With DFT (PBEsol), we obtain for TiRh4Al3 in I4/mmm a formation energy per atom of -1.04 eV per atom. With rVV10, we obtain for HfSnTe4 in P3m1 a formation energy per atom of -0.40 eV per atom.